Task: estimate the RPBE//r²SCAN+rVV10 result for the reaction Li(py)* + F* → Li vacancy + LiF(py)(g) (py = pyridine) at a top Li atom (originally bonded to 5 F) on LiF(100) surface (1.18 nm² slab cell) (remark: not checked against measurements).
Answer: desorption energy of the volatile etch product 2.46 eV

Q: What does optB88-vdW//rev-vdW-DF2 give for surface decomposition of SiHBr₃* to SiHBr₂* + Br* on the Si termination of NbSi₂(10-12) (remark: not checked against measurements)?
A: The reaction energy E_rxn, non-interacting separate adsorbates is -1.15 eV.

Q: What does scalar-relativistic PBE0 give for an isolated neutral C–Te atom pair (lowest state found, head-on (180° c.m. scattering), c.m. energies) (remark: not checked against measurements)?
A: The closest-approach distance at 1 eV is 1.467 Å, the closest-approach distance at 3 eV is 1.421 Å, the closest-approach distance at 10 eV is 1.310 Å, the closest-approach distance at 30 eV is 1.139 Å, the closest-approach distance at 100 eV is 0.883 Å and the closest-approach distance at 300 eV is 0.649 Å.

Task: estimate the RPBE result for a single La adatom on the La-terminated (331) surface of C15-Al₂La (unreconstructed, termination with the lowest surface energy) (remark: not checked against measurements; its lowest form is La on Al's site plus Al adatom; uses lower magnetic states in which it wasn't relaxed; this ideal face wouldn't be stable in equilibrium).
Answer: effective formation energy at 300 °C relative to the stoichiometric bulk crystal 0.13 eV

Task: estimate the RPBE//rev-vdW-DF2 result for the reaction CH3C(CH2)CH3* → CH3C(CH2)CH2* + H* on Ru(10-15) (remark: not checked against measurements).
Answer: reaction energy E_rxn, non-interacting separate adsorbates -0.52 eV

Q: What does DD-r²SCAN give for the Vac_B defect in cubic boron arsenide (net magnetization 2 μB (q = -1), 1 μB (q = -2)) (remark: the spin is unsure; such barriers missed their lab check, and real ones can be far lower)?
A: The Marcus-theory energy barrier to electron capture, initial charge -1 is 0.57 eV and the Marcus-theory energy barrier to hole capture, initial charge -2 is 1.69 eV.

Q: What does HSE give for the Cᵢ defect in diamond-cubic germanium in Fd-3m (at the measured lattice, charge 0, Cs symmetry, local vibrational mode: the highest of 3, mainly a stretch of Ge-C) (remark: the ground state's spin is unsure)?
A: The harmonic frequency calculated in the 64-atom host supercell with one k-point is 775 cm^-1.

Task: estimate the ωB97X-D3(BJ) result for the reactant complex of the gas-phase ligand exchange AlF3 + Zn(C2H5)2 → Al(C2H5)F2 + Zn(C2H5)F (singlet).
Answer: entropy relative to the separated reactants at 298 K and 1 bar -174.5 J/(mol K), length of the extra aluminum-carbon bond connecting the two reaction partners 2.30 Å, order of the additional aluminum-carbon bond between the two reacting species from Mayer analysis 0.33, length of the extra aluminum-hydrogen bond connecting the two reaction partners 2.06 Å, order of the additional aluminum-hydrogen bond between the two reacting species from Mayer analysis 0.13 and Hirshfeld partial charge summed over the first reactant's atoms -0.22 e

Q: What does rev-vdW-DF2 give for O₃ on the (211) surface of rhodium (remark: this method missed its lab check; some starts fell apart, so it may be short-lived)?
A: The ΔE_ads (negative for stable adsorption) is -3.05 eV and the ΔE_f [H₂O(g)/H₂(g) reference] is 5.54 eV.

Task: estimate the harmonic transition-state theory on rev-vdW-DF2 result for the reaction SiH2Cl2* → SiH2Cl* + Cl* on Si-terminated ZrSi2(021) (axes c < a < b) (remark: this method missed its lab check on barriers; DFT didn't follow the whole path).
Answer: 200 °C forward rate constant, log10(k/s⁻¹) 10.3, 300 °C forward rate constant, log10(k/s⁻¹) 10.6, 400 °C forward rate constant, log10(k/s⁻¹) 10.9, base-10 logarithm of the per-site reverse rate constant in s⁻¹ at 300 °C and unit coverages -2.4 and log10 of the reaction probability per gas-surface collision at 300 °C -1.8

Task: estimate the RPBE result for sigma-5 (310)[001] symmetric tilt grain boundary in fcc Al with Si impurity (areal solute density 1/1.01 nm⁻²) (remark: only its sign in r2SCAN was checked against measurements).
Answer: Rice-Wang embrittlement energy per solute atom, signed negative for embrittlers and positive for cohesion enhancers, solute not redistributed after cleavage -0.22 eV

Task: estimate the LAK ΔSCF on r²SCAN geometries result for a Ga atom (neighbours O at 1.84, 1.89, 1.95 and 1.97 Å; H at 1.64 Å; nearest metal Ga at 2.94 Å; 1.64 Å from the defect) at interstitial H (charge -1; as H on metal; nearest metals Ga at 1.6 Å, In at 1.8 Å, Ga at 3.3 Å, In at 3.3 Å and In at 3.5 Å) in In-Ga-O in the amorphous phase (In:Ga at. ratio 1:1) (remark: not checked against measurements; a learned potential made the glass; usually not the lowest form at this charge; includes a lasting rearrangement of the glass; without the cell's charged background, about 0.2 eV higher per unit of positive charge).
Answer: Ga 2p core-level binding energy shift relative to the Ga average in the defect-free film -0.20 eV

Q: What does PBEsol ΔSCF on r²SCAN+rVV10 geometries give for a surface Al atom (bonded to F and 4 O, and to S of the adsorbate; 1.8 Å below the adsorbate-free surface's top heavy atom) beside intact adsorbed H2S on F/a-Al₂O₃ at 7.2 F atoms nm⁻² (coverage 0.90 × 10¹⁴ cm⁻²) (remark: its lab check passed, but had no case like this; one small patch, and a learned potential made the glass; the surface is metastable, as it has a lower form; its calibration, in a metal, may not carry over; a bond of the surface opens)?
A: The Al 2p3/2 core ionization energy (relative to the vacuum level of the surface with no adsorbate, calibrated using one experimental peak) is 81.42 eV.

Task: estimate the r²SCAN+rVV10 result for HfO₂, tetragonal, S.G. P42/nmc, 6.25% of cation sites occupied by Ti (coherent with the (111) plane of the polar phase at 0% biaxial strain, in its own most stable orientation, one SQS supercell (Hf₃₀Ti₂O₆₄)) (remark: the tetragonal cell is distorted, and is tetragonal only on average).
Answer: average Z*_Born(Ti) 5.09 e, average Z*_Born(Hf) 5.25 e and average Z*_Born(O) -2.62 e

Q: What does r²SCAN+rVV10 give for V_O at the 180° (010) domain wall in orthorhombic Pca2_1 Hf₀.₅Zr₀.₅O₂ (X_2^- mode changes sign across the DW, polar layers unshifted (locally Pbca), [001] layered cation ordering, q = +2, O_4c site at (0.25, 0.25, 0.25) in the nonpolar reference cell, 1 defect/53 Å² of DW, DW motion by O shifts across the cation plane) (remark: not checked against measurements; uncorrected for its images' field, which can attract the wall)?
A: The E_a for the wall step through the defect, easier direction is 1.226 eV, the energy barrier for the domain wall to step through the defect in the harder direction is 1.242 eV, the overall barrier to wall passage through the defect, lower-barrier direction is 1.241 eV and the overall activation energy for the domain wall to cross the defect, harder direction is 1.311 eV.

Q: What does HSE give for an O vacancy near the interface of amorphous Al₂O₃ on bixbyite In₂O₃(001) (at a depth of 2.4 Å from interface 1 in bixbyite In₂O₃) (remark: one site in one model; shallow levels aren't counted)?
A: The stable charge state across the band gap of bixbyite In₂O₃ is 2 e.

Q: What does r²SCAN ΔSCF on r²SCAN+rVV10 geometries give for an N atom (in C4H13N2OSn; bonded to 2 C and Sn; one of 2 alike) of the adsorbed product of the step O-Sn(NMe2)3* + H2O → O-Sn(NMe2)2(OH)* + HNMe2 (earlier: Sn(NMe2)4 binds at O-H and loses NMe2 as HNMe2) on (101) face of alpha-cristobalite SiO₂ carrying 4.9 hydroxyls per square nanometre as single silanols (coverage 0.61 × 10¹⁴ cm⁻²) (remark: not checked against measurements; the product may have lower forms)?
A: The N 1s BE shift vs. N bonded to 2 C and Sn in Sn(NMe2)4(g) is 0.79 eV, the initial-state contribution to ΔE_B(N 1s), referenced to the N site with one Sn and 2 C neighbors in Sn[N(CH3)2]4(g) is 1.27 eV and the final-state (screening) part of the N 1s shift (relative to N bonded to 2 C and Sn in gaseous Sn(NMe2)4) is -0.48 eV.

Task: estimate the ωB97X-D3(BJ) result for the saddle point for the gas-phase TiI₄ + SiH(CH₃)₃ → TiHI₃ + SiI(CH₃)₃ ligand-exchange reaction (on the S = 0 spin surface).
Answer: magnitude of the imaginary vibrational frequency 138 cm^-1, length of the extra titanium-silicon bond connecting the two reaction partners 3.14 Å, order of the additional titanium-silicon bond between the two reacting species from Mayer analysis 0.23 and Hirshfeld partial charge summed over the first reactant's atoms -0.11 e

Task: estimate the ωB97M-V/SMD//B3LYP-D4 result for the aqueous-phase oxidation of SiH₂(SiH₃)-SiH₃ (a model cluster for silicon) by HO₂⁻ at the Si-Si bond (reactants plus 3 explicit H2O, etchant conc. 1 M, multistep oxidative route) (remark: this method missed its lab check; the change with temperature is unreliable).
Answer: free energy of activation ΔG_act (80 °C, max. rise from reactants or any prior minimum) 57.8 kJ/mol and log10 of the per-bond transition state theory rate in s⁻¹ at 80 °C in 1 M etchant 4.3

Task: estimate the r²SCAN+rVV10 result for AbC AcB-stacked antiparallel bilayer HfSe₂ (P_⊥ = 1 GPa, sites bottom → top, anions uppercase) (remark: not checked against measurements).
Answer: zone-center VBM energy with the top-side vacuum level set to zero -5.833 eV, fraction of the VBM probability density in layer 1 from the bottom 75 %, fraction of the VBM probability density in layer 2 from the bottom 25 %, conduction band edge at M with respect to the vacuum level above the slab -4.966 eV, share of the CBM partial charge density in layer 1 from the bottom 6 % and share of the CBM partial charge density in layer 2 from the bottom 94 %

Task: estimate the PBEsol + Kubo-Greenwood result for randomly placed Cu atoms on Al sites in CuAl in C2/m (3.0 per 100 lattice sites, or 6% of the Al sites, atoms at rest, averaged over directions) (remark: not checked against measurements; the extrapolation to zero broadening is over 20% unsure; may be somewhat high, as the method gives the perfect crystal a resistivity too).
Answer: residual electrical resistivity 6.3 uOhm cm and specific residual resistivity of the defects ρ_0/c 2.1 μΩ cm per % of sites

Q: What does r²SCAN with a full core hole give for an O atom (neighbours Ga at 1.89 Å (which has 5 O), Zn at 2.11 Å (4 O), In at 2.18 Å (6 O), In at 2.20 Å (6 O)) in amorphous-phase InGaZnO₄ (quenched sample no. 4, free of defects, convolved with a 1 eV broadening function, energies calibrated on the observed peak of ZnO) (remark: not checked against measurements; a learned potential made the glass)?
A: The maximum cross-section σ_max of the 1st of 2 O K-edge absorption peaks is 1.01 Mb and the O K-edge XAS peak cross-section (peak 2 of 2) is 0.80 Mb.

Task: estimate the r²SCAN+rVV10 result for the reaction BCl3 → BCl2* + Cl* (with further changes of bonds, opening one of the surface's Si-Ge bonds) on Si₀.₅Ge₀.₅(100)-2×1 surface with one chlorine atom bonded to each end of every dimer (in-plane cell area 1.22 nm²) (remark: one random arrangement of the alloy; other bonds change too).
Answer: product-state length of the newly formed B–Ge bond 2.23 Å and product-state length of the newly formed Cl–Si bond 2.12 Å

Task: estimate the HSE result for the Hᵢ defect in o-hafnium dioxide in Pca2₁ (charge 0, spin 1/2, about C1 symmetry, nucleus: Hf with 7 O at 2.05 to 2.22 Å, 4.6 Å from the atom with the most spin) (remark: hardly checked against measurements for such a metal; this charge is never the stable one; the electron may be partly the host's own; the orbital term is left out, and may be large; the isotropic part lacks core polarization).
Answer: ¹⁷⁷Hf Fermi contact hyperfine interaction 29.5 MHz and axial hyperfine constant b of hafnium-177 with A∥ = a + 2b 0.98 MHz

Q: What does HISS give for an O vacancy near the interface of amorphous Al2O3 on amorphous In3GaZn2O8 (2.2 Å into the amorphous Al2O3 from interface 1) (remark: one site in one model; one charge is only metastable; a nearby site is lower; a lower state of another sort isn't counted; a lower structure may be missing; the same calculation in HSE06 missed its lab check)?
A: The (+2/+1) charge transition level above the a-In₃GaZn₂O₈ VBM is 3.90 eV and the (+2/0) charge transition level above the a-In₃GaZn₂O₈ VBM is 3.54 eV.

Task: estimate the r²SCAN+rVV10 result for the reaction [CH3O3S]* + MoO2Cl2 → Cl* + [CH3O3S]MoO2Cl* at a full inhibitor layer of methanesulfonic acid (bound by MeSO3H → CH3SO3* + ½ H2; 5.9 per nm²) on bare Mo(110) (1.54 nm² cell) (remark: not checked against measurements; the top may be a constrained point on the way into the layer).
Answer: E_TS − E(separated reactants) 0.91 eV and activation energy from the adsorbed state 1.87 eV

Q: What does PBE0-D3(BJ)//ωB97X-D3(BJ) give for the gas-phase dissociative ionization e⁻ + MgCp(SMe) → MgCp + SMe⁺ + 2 e⁻ (remark: not checked against measurements)?
A: The thermochemical threshold E_th(0 K) is 12.25 eV.

Task: estimate the ωB97X-D3(BJ) result for the transition state for CH₃CH₂SH + Si(OH)(OSiH₃)₃ → H₂O + Si(OSiH₃)₃(SCH₂CH₃) in the gas phase (singlet path; second reactant: a molecular model of a lone silanol; surface modeled: silica).
Answer: length of the H-S bond being cleaved 1.77 Å, Mayer bond index of the breaking H···S bond 0.41, length of the Si-O bond being cleaved 1.80 Å, Mayer bond index of the breaking Si···O bond 0.84, forming H–O bond length 1.11 Å and forming-bond H-O Mayer BO 0.56

Q: What does r²SCAN+rVV10//rev-vdW-DF2 give for an adlayer of Al(CH3) on Al-terminated Al3Ti(110) (1.4 nm² cell) (remark: not checked against measurements)?
A: The ΔE_f per adsorbate at 0.7 nm^-2 vs. Al(s), CH₄(g), H₂(g), mean is 0.00 eV, the ΔE_f per adsorbate at 2.9 nm^-2 vs. Al(s), CH₄(g), H₂(g), mean is 0.08 eV, the ΔE_f per adsorbate at 4.3 nm^-2 vs. Al(s), CH₄(g), H₂(g), mean is 0.13 eV, the ΔE_f per adsorbate at 5.7 nm^-2 vs. Al(s), CH₄(g), H₂(g), mean is 0.13 eV, the ΔE_f per adsorbate at 8.6 nm^-2 vs. Al(s), CH₄(g), H₂(g), mean is 0.25 eV and the ΔE_f per adsorbate at 10.0 nm^-2 vs. Al(s), CH₄(g), H₂(g), mean is 0.43 eV.

Q: What does PBE0-D3(BJ) give for the gas-phase reaction GaMe → Ga + Me (remark: not checked against measurements)?
A: The bond strength as the dissociation enthalpy at T = 298 K is 255.9 kJ/mol and the entropy of reaction at 298 K and 1 bar is 112 J/(mol K).

Task: estimate the ωB97X-D3(BJ) result for the reactant complex (RC) for MoOF₄ + HOSiH₂OSiH₂OH → MoO(OSiH₂OSiH₂OH)F₃ + HF in the gas phase (singlet; path: proton relay through the neighboring OH; second reactant: a molecular model of a pair of neighbouring silanols; surface modeled: silica).
Answer: Mo-F internuclear distance for the bond broken in going from reactants to products 1.88 Å, MBO(Mo–F) for the bond broken during the reaction 0.80, H-O internuclear distance for the bond broken in going from reactants to products 0.97 Å, r(Mo–O) for the bond made in the reaction 2.37 Å, Mo-O MBO (bond formed on reaction) 0.28 and r(H–F) for the bond made in the reaction 1.98 Å

Task: estimate the B2GP-PLYP-D3(BJ)//ωB97X-D3(BJ) result for the gas-phase ion-pair formation e⁻ + ZrEt → Zr⁺ + C2H5⁻ + e⁻ (remark: not checked against measurements; a ground state's spin is unsure; an atom's spin-orbit lowering may be too small).
Answer: thermochemical threshold E_th(0 K) 9.16 eV